Simulation summary

1. trigonal Bi3Sb2ScTe9 in P3m1, neutral Sb-on-Bi antisite defect (site 3 of 3), 45-atom cell: r2SCAN+D3(BJ) average outward relaxation of the first-neighbor shell around the defect -0.045 Å, largest displacement of a host atom 0.071 Å
2. SnGe2N4 in Fd-3m, neutral Sn vacancy, 28-atom cell: r2SCAN meta-GGA average outward relaxation of the first-neighbor shell around the defect 0.254 Å, largest displacement of a host atom 0.292 Å
3. Pd3Cu5 in Cmmm, neutral Cu vacancy (site 3 of 3), 32-atom cell: r2SCAN meta-GGA average outward relaxation of the first-neighbor shell around the defect -0.021 Å, largest displacement of a host atom 0.112 Å
4. monoclinic Hf4N8Zr3 in C2/m, neutral vacancy on the N sublattice (next to 2 Hf and 3 Zr), 30-atom cell: r2SCAN meta-GGA average outward relaxation of the first-neighbor shell around the defect 0.075 Å, largest displacement of a host atom 0.118 Å